Within RPBE, an ordered alloy with In on 1 of 8 Al sites in AlN [P63mc] (wurtzite structure, neutral Al7InN8 cell of symmetry P3m1) is found to have an average lattice parameter a referred to the host unit cell of 3.201 Å and an average lattice parameter c referred to the host unit cell of 5.151 Å.

The reaction [C4H9O3P]H* + HfI4 → [C4H9O3P]HfI3* + HI at a full inhibitor layer of butylphosphonic acid (bound by BuPO3H2 + OH* → PC4H10O3* + H2O; 3.4 per nm²), less one molecule per cell, on amorphous SiO2 with 4.1 OH per nm² (1.45 nm² cell) was studied in r2SCAN+rVV10 (remark: not checked against measurements; a chelated product may be lower; one patch of a glass that a learned potential made; the slab has a lower form), where its reaction energy from the separated reactants to the separated products equals -1.05 eV.

Within r2SCAN with HSE06 band edges, a substitutional Tl impurity in c-Si (remark: spin-orbit coupling matters here, and is left out; this method missed its lab check) is found to have an acceptor ionization energy (0/−1) of 0.29 eV and a trap depth Ec − Et (0/−1) of 0.85 eV. Experimentally, Si (Fd-3m) has a defect level above the valence band of 0.23 eV (for Tl, acceptor) and a defect level above the valence band of 260 meV, or 0.26 eV (for Tl, acceptor, substitutional).

an isolated Be⁰–Al⁰ atom pair (lowest electronic state found, spin-unrestricted) was studied in scalar-relativistic CCSD(T) (remark: unlike r2SCAN's), where its net number of unpaired electrons at 1.8 Å equals 1.

Within r2SCAN, interstitial H (charge -1; with two electrons trapped on metals) in amorphous In-Ga-Zn oxide (In:Ga:Zn = 1:3:6) (remark: not checked against measurements; a learned potential made the glass; without the cell's charged background, about 0.2 eV higher per unit of positive charge; with the core hole its sign may differ; some sites may ionize in a larger cell; some sites include a lasting rearrangement of the glass; most sites are probably less stable than at charge +1) is found to have an initial-state O 1s BE shift (avg. over non-OH O within 4 Å of the defect vs. same atoms without it, avg. of 16 sites) of -0.09 eV, a defect-induced change in the average initial-state 1s binding energy of the same non-hydroxyl oxygen atoms within 4 Å of the defect (minimum across 16 sites) of -0.33 eV and a ΔBE(O 1s) (initial state, with defect minus without for the same atoms, mean over non-OH O at r ≤ 4 Å from the defect, max over 16 sites) of 0.17 eV.

Within HSE06 on r2SCAN+rVV10 geometries, a vacuum-separated ZrO2 (010) slab containing 2 cation planes and constructed from the non-centrosymmetric orthorhombic structure (space group Pca2_1) (polar axis c, with 2 × (O replaced by 2 F) on each face per 27 Å² cell) (remark: not checked against measurements) is found to have a ΔE_bulk of the parent phase relative to the m-phase (P21/c) of 62.7 meV per cation.

The reaction O-H* + O-WF5* → (O)2WF4* + HF (later ligand exchange; following O-H* + WF6 → O-WF5* + HF; the grafted W is bonded to one O and one OH of the surface) on amorphous InGaZnO4 with an areal OH density of 6.9 groups/nm² (1.16 nm² cell) was studied in transition-state theory on ωB97M-V//r2SCAN+rVV10 (remark: r2SCAN+rVV10 missed its lab check on barriers; one patch of a glass that a learned potential made), where its log₁₀ of the first-order rate constant for barrier crossing at 100 °C, in s⁻¹ equals 0.8, its log₁₀ of the first-order rate constant for barrier crossing at 200 °C, in s⁻¹ equals 3.4, its log₁₀ of the first-order rate constant for barrier crossing at 300 °C, in s⁻¹ equals 5.1 and its log₁₀ of the first-order rate constant for barrier crossing at 400 °C, in s⁻¹ equals 6.3.

outward diffusion of N at the Ru(10-10) surface (1.4 N atoms/nm², from its most stable site 2.15 to 4.3 Å deep to that up to 2.15 Å deep) was studied in r2SCAN+rVV10 on rescaled rev-vdW-DF2 geometries, where its zero-point-exclusive overall barrier height equals 1.30 eV.

A free-standing 1.82 nm thick (110) film of NiAl [Pm-3m] (9 atomic layers, with 8.6 O atoms/nm² adsorbed in an ordered layer on the top face) was studied in PBEsol on rescaled r2SCAN geometries, where its Fermi-level DOS normalized per conductor atom equals 0.434 states/(eV atom).

bilayer GaSe (parallel, AbbA BccB stacking) (sites lettered from the bottom, anions in capitals, doped by two symmetric gates, carriers at 300 K, atoms held fixed) was studied in rev-vdW-DF2 (remark: not checked against measurements), where its fraction of the doped electrons in layer 1 from the bottom at n = 0.3×10¹³ cm⁻² equals 0.50, its fraction of the doped electrons in layer 2 from the bottom at n = 0.3×10¹³ cm⁻² equals 0.50, its fraction of the doped electrons in layer 1 from the bottom at n = 1×10¹³ cm⁻² equals 0.51, its fraction of the doped electrons in layer 2 from the bottom at n = 1×10¹³ cm⁻² equals 0.49, its fraction of the doped electrons in layer 1 from the bottom at n = 3×10¹³ cm⁻² equals 0.52 and its fraction of the doped electrons in layer 2 from the bottom at n = 3×10¹³ cm⁻² equals 0.48.

a vacuum-separated HfO2 (001) slab containing 6 cation planes and constructed from the non-centrosymmetric orthorhombic structure (space group Pca2_1) (polar axis c, with 1 × (O replaced by N on the positive face and O replaced by F on the negative face) per 26 Å² cell) was studied in r2SCAN+rVV10 (remark: not checked against measurements), where its mean bond length of oxygen with 2 cation neighbours on the positively polarised face equals 1.97 Å, its mean QTAIM charge of O with 2 nearest-neighbour cations at the polarisation's positive face equals -1.25 e, its mean bond length of oxygen with 4 cation neighbours on the positively polarised face equals 2.20 Å and its mean QTAIM charge of O with 4 nearest-neighbour cations at the polarisation's positive face equals -1.37 e.

Within transition-state theory on rev-vdW-DF2//r2SCAN+rVV10, the reaction SiH3CH3(g) → SiH3* + CH3* (dissociative adsorption) at neighbouring atoms of two dimers in one row (bare Ge and bare Ge) on otherwise H-terminated Si(001)-(2×1) (2.36 nm² cell) (remark: r2SCAN+rVV10 missed its lab check on barriers) is found to have a log10 of the rate constant in s⁻¹ from the adsorbed state at 800 °C of 6.3 and a log10 of the rate constant in s⁻¹ from the adsorbed state at 1000 °C of 7.2.

Within harmonic transition-state theory on RPBE//rev-vdW-DF2, the decomposition of chemisorbed or physisorbed CH2NH2 to surface-bound CH2NH and H on Al/Ir-terminated IrAl(110) is found to have a lg(k_fwd/s⁻¹) at 200 °C of 3.7, a lg(k_fwd/s⁻¹) at 300 °C of 5.3, a lg(k_fwd/s⁻¹) at 400 °C of 6.5 and a log10 of the reverse rate coefficient in s⁻¹ per surface site at 300 °C, for unit coverages of the reacting species of 3.8.

the gas-phase dissociation SnCl2(NEtMe) → SnCl2 + NEtMe was studied in ωB97M-V//ωB97X-D3(BJ) (remark: not checked against measurements), where its dissociation energy at 0 K equals 1.03 eV.

Within B2GP-PLYP-D3(BJ)//ωB97X-D3(BJ), the gas-phase dissociative ionization e⁻ + TiCl3(OMe) → TiCl3 + OCH3⁺ (rearranged) + 2 e⁻ (remark: not checked against measurements) is found to have a 0 K thermochemical threshold energy of 11.46 eV.

A substitutional Na impurity at the B site in h-BN [#194] was studied in r2SCAN+rVV10, where its Bader charge on Na for defect charge state q = 0 equals 0.85 e, its Bader charge on Na for defect charge state q = -1 equals 0.85 e and its Bader charge on Na for defect charge state q = -2 equals 0.85 e.

Within HSE06 on r2SCAN geometries, 4H-SiC (P63mc) doped with arsenic to 3.0×10²¹ cm⁻³ (6.25% of the carbon sites) (periodic array of neutral dopants, site beside 4 Si (hexagonal), at the undoped r2SCAN lattice, site symmetry 3m, no spin-orbit coupling) (remark: not checked against measurements; another form is close in energy, and other methods may prefer it; its carriers are neither clearly free nor bound; the conduction band edge is ill-defined) is found to have a doping-induced energy shift of the bottom level of the split CB edge manifold of -1.715 eV, a spectral weight of the lowest sublevel of the split CBM of 14 %, a change in energy on doping of the second-lowest level arising from the conduction band edge splitting of -0.225 eV, a CB-edge spectral weight in the 2nd-lowest split level of 15 %, a doping-induced shift of the third-lowest CBM sublevel of 0.010 eV and a spectral weight of the third-lowest level into which the conduction band edge splits of 44 %.

the SiH3⁺ + Ir(CO)3 + 2e⁻ fragmentation channel of gas-phase Ir(SiH3)(CO)3 under electron impact was studied in r2SCAN-D4//ωB97X-D3(BJ) (remark: not checked against measurements), where its 0 K thermochemical threshold energy equals 11.29 eV.

aqueous Si–C hydrolysis by H2O in SiC or SiCO modeled as a Si(OH)2F-CH2SiH3 cluster (3 further explicit waters, in pure water, associative path) was studied in r2SCAN-D4/SMD//B3LYP-D4 (remark: this method missed its lab check; the change with temperature is unreliable), where its per-bond log10 TST rate (rate in s⁻¹) in water alone at T = 80 °C equals -11.2 and its per-bond log10 TST rate (rate in s⁻¹) in water alone at T = 160 °C equals -8.4.

K adatom on free-standing 1L 1H-TaS2 with one top-face S atom exchanged for O was studied in RPBE on rev-vdW-DF2 geometries (remark: not checked against measurements), where its permeation barrier through the sheet from the upper side, relative to the adsorption site where the atom lands equals 7.87 eV and its ΔE‡ for upward passage through the sheet, relative to the landing site on the lower face equals 7.71 eV.

the gas-phase dissociation B(SiMe3)Cl2⁻ → B(SiMe3)Cl⁻ + Cl was studied in ωB97M-V//ωB97X-D3(BJ) (remark: not checked against measurements; a ground state's spin is unsure), where its 0 K dissociation energy equals 5.07 eV.

The etch step (*N)2(*NH)SiH + H2O(g) → (*N)2SiH(OH)···*NH2 (H2O adding across the Si-N back bond (to *NH)) on (0001) face of beta-Si3N4 carrying 6.0 NH2 and 6.0 NH groups per square nanometer (1.50 nm² cell) was studied in HSE06-D3(BJ)//r2SCAN+rVV10 with a CCSD(T) cluster correction (remark: not checked against measurements), where its initial-state adsorption energy Ead (negative for binding) equals -0.41 eV and its energy change on forming the product from the separated reactants equals 0.53 eV.

interstitial C at the metastable form of the coincidence interface of Al3Sc(111) with N-terminated wurtzite AlN(000-1) (one solute atom per 1.16 nm², matched at 4:13 surface cells, rotated by 13.9°, AlN strained by 3.2% and 3.2%) was studied in r2SCAN (remark: this method missed its lab check; an idealized interface, with no sites tried inside the AlN; the clean interface may be only metastable; the conductor would break within itself first; the fracture surfaces are metastable), where its Rice-Wang change in work of separation per solute atom, solute on the Al3Sc fracture surface (negative if embrittling) equals 0.11 eV and its solute-induced change in the work of separation per unit area, with the solute left on the Al3Sc fracture surface equals 0.02 J/m².

the reaction C2H4* → 2 CH2* on Mo(111) was studied in rev-vdW-DF2 (remark: not checked against measurements), where its ΔEr (each adsorbed species calculated separately) equals 0.20 eV.